Computed values

Calculations on MgAg₈Sb [P4/m] with DFT-r2SCAN yield a width of the hyperbolic energy window of 0.00 eV, a chroma C* of 5, a CIELAB L* of 89, an a* value of -1, a yellowness (b*) of 5 and a lowest of the three principal plasma energies of 5.55 eV.
With DFT-r2SCAN, we obtain for ruthenium monoboride (RuB) [P6̄m2] a width of the hyperbolic energy window of 0.27 eV, a chroma C* of 4, a CIELAB L* of 73, an a* value of 2, a yellowness (b*) of 4 and a lowest of the three principal plasma energies of 3.77 eV.
With r2SCAN+rVV10, we obtain for Sc₃HfSe₅ [Cm] a width of the hyperbolic energy window of 0.00 eV, a chroma C* of 13, a CIELAB L* of 46, an a* value of 2, a yellowness (b*) of -13 and a lowest of the three principal plasma energies of 3.16 eV.